Ni2Mn5BiO12 (space group No. 8)
functional: PBE+U
volume: 11 Å^3/atom

MgB2TiO6 (space group No. 148)
functional: MACE-MPA-0 (machine-learned potential)
volume: 9 Å^3/atom